{"compound": "Sr₄Zr₃O₁₀", "space_group": "Pbca, #61", "method": "DFT-HSE06", "calculated minimum vertical gap between the valence and conduction bands [eV]": 5.39, "ρ_calc [g/cc]": 5.31, "energy above the convex hull of competing phases [meV/atom]": 3}
{"compound": "MgTeO4", "space_group": "P2/c", "method": "DFT-r2SCAN", "ρ_calc [g/cc]": 5.43, "energy above the convex hull of competing phases [meV/atom]": -54, "crystal binding energy relative to isolated atoms [eV atom⁻¹]": 4.33}
{"compound": "Ga₄SnSb₂Te", "space_group": "I4̄, #82", "system": "temperature: 600, bands: hse06, carriers: electrons, doping: 19", "method": "strained cells' levels (r²SCAN, without spin-orbit coupling)", "conduction-band deformation potential [eV]": 5.1}
{"compound": "chalcopyrite BeGeN₂", "system": "(112)-oriented surface", "method": "DFT-r2SCAN", "remark": "may be polar", "surface energy per unit area [J m-2]": 3.16}
{"compound": "La₂InGa₂", "space_group": "Cmmm, #65", "method": "DFT-r2SCAN", "ρ_calc [g/cc]": 6.66, "energy above the convex hull of competing phases [meV/atom]": 23, "crystal binding energy relative to isolated atoms [eV atom⁻¹]": 3.92, "electronic DOS g(EF) [per eV per atom]": 0.52}
{"compound": "Hf2NiGa3", "space_group": "Cm", "system": "(31-2) surface, no spin", "method": "DFT-r2SCAN", "surface energy per unit area [J m-2]": 1.71}
{"compound": "SrLaO2(O2)", "space_group": "Cm", "method": "DFT-HSE06", "calculated bandgap energy [eV]": 1.76}
{"compound": "Cu2NiO3", "space_group": "I4/mmm", "method": "DFT-r2SCAN", "total magnetic moment per atom [μ_B/atom]": 0.00}